r2SCAN meta-GGA run on InP in F-43m, ordered alloy with Be on 1 of 8 In sites, neutral In7BeP8 cell of symmetry F-43m, in shear on (111) along [11-2], other stresses relaxed finished: distance between the Be-P neighbours that the load stretches most (at 17.5% shear strain) = 2.311 Å, distance between the Be-P neighbours that the load stretches most (at 21% shear strain) = 2.325 Å, distance between the Be-P neighbours that the load stretches most (at 24.5% shear strain) = 2.341 Å, distance between the Be-P neighbours that the load stretches most (at 28% shear strain) = 2.359 Å, distance between the Be-P neighbours that the load stretches most (at 31.5% shear strain) = 2.380 Å, distance between the Be-P neighbours that the load stretches most (at 35% shear strain) = 2.405 Å